[PET-OMat-S (machine-learned potential)] Pd7Ag [Fm-3m], neutral Ag vacancy, 32-atom cell, Ag-rich: E_f = 1.20 eV